{"formula": "FeCoNi2Rh3Zn3", "sg": "R3m, No. 160", "xc": "r²SCAN", "net magnetization [μB/atom]": 0.8}
{"formula": "CaY3Al8", "sg": "R3m, No. 160", "xc": "r²SCAN", "bulk elastic modulus [GPa]": 79}
{"formula": "Hf12Co15Al32", "sg": "P4/mmm, No. 123", "xc": "r²SCAN", "bulk elastic modulus [GPa]": 143}
{"formula": "Zr(BH4)2F2", "sg": "Fmm2, No. 42", "xc": "HSE", "calculated minimum vertical gap between the valence and conduction bands [eV]": 6.19, "calculated E_g^SOC [eV]": 5.93}
{"formula": "ThSe2", "sg": "Pnma, No. 62", "xc": "r2SCAN+rVV10", "mass per unit volume [g/cm3]": 8.48, "cohesion energy [eV/atom]": 5.96, "measured": "density = 8.5 g/cm³ (PbCl2 type, X-ray density, X-ray diffraction)"}
{"formula": "ordered Nd2Te0.5Se2.5", "sg": "I-4, No. 82", "xc": "r2SCAN+rVV10", "heat of formation [eV/atom]": -2.1}
{"formula": "PbSc7In7GeF48", "sg": "P1, No. 1", "xc": "r2SCAN0", "heat of formation [eV/atom]": -3.5}
{"formula": "CaY3Ge3", "sg": "R3c, No. 161", "xc": "r²SCAN", "net magnetization [μB/atom]": 0.0}
{"formula": "TlAgZn2Se4", "sg": "I-42m, No. 121", "case": "(111) slab", "xc": "r²SCAN", "remark": "may be polar", "surface formation energy [J m-2]": 0.4}
{"formula": "NaLaSiO4", "sg": "Pnma, No. 62", "xc": "r²SCAN", "atomic volume [Å^3/atom]": 15}
{"formula": "Cs3Gd2I9", "sg": "P63/mmc", "xc": "r2SCAN+rVV10", "atomic volume [Å^3/atom]": 46}
{"formula": "Zn4Be12Se15", "sg": "I-43m", "xc": "HSE", "calculated minimum vertical gap between the valence and conduction bands [eV]": 3.20, "calculated E_g^SOC [eV]": 3.12}
{"formula": "Ca2Pd2Sb", "sg": "Immm", "xc": "GGA-PBEsol", "atomic volume [Å^3/atom]": 22}
{"formula": "CoO2", "sg": "R-3m, No. 166", "xc": "r2SCAN+U+rVV10", "modulus of rigidity (G) [GPa]": 44, "Young's modulus E [GPa]": 111}
{"formula": "Na2P", "sg": "P-6m2, No. 187", "case": "(0001) slab", "xc": "r²SCAN", "remark": "on the first side of (0001), with the saddle 0.67 eV below the gas", "dissociative adsorption barrier of gas-phase H2O (r2SCAN) [eV]": 0.00}
{"formula": "pyrochlore La2Hf2O7", "xc": "r²SCAN", "high-frequency dielectric constant ε_∞ (r2SCAN)": 4.30}
{"formula": "Rb4CaY2HfO8", "sg": "Cmce, No. 64", "xc": "r2SCAN+rVV10", "atomic volume [Å^3/atom]": 16}
{"formula": "Ca2LaAgAsBr5", "sg": "P-3m1, No. 164", "xc": "r2SCAN+rVV10", "net magnetization [μB/atom]": 0.0}
{"formula": "KBaHfNbO6", "sg": "F-43m, No. 216", "xc": "r²SCAN", "mass per unit volume [g/cm3]": 6.59, "signed distance to the hull of all other phases (positive above) [meV/atom]": -7, "cohesion energy [eV/atom]": 6.50}
{"formula": "CuUO2Cl4", "sg": "P-1, No. 2", "xc": "r²SCAN", "heat of formation [eV/atom]": -1.9}
{"formula": "AgHfTi2Se6", "sg": "P-31m", "xc": "r²SCAN", "mass per unit volume [g/cm3]": 6.21, "signed distance to the hull of all other phases (positive above) [meV/atom]": 33, "cohesion energy [eV/atom]": 4.59, "total DOS at the Fermi energy [per eV per atom]": 0.41}
{"formula": "ordered Sn0.875Ge1.125O3", "sg": "R3, No. 146", "xc": "r²SCAN", "heat of formation [eV/atom]": -1.6}
{"formula": "Ca2WTeO8", "sg": "Pnc2", "case": "neutral O vacancy, O-rich", "xc": "r²SCAN", "E_f [eV]": 2.4}
{"formula": "Ba3SnS5", "sg": "Pnma", "case": "(100) surface", "xc": "r²SCAN", "surface formation energy [J m-2]": 0.4}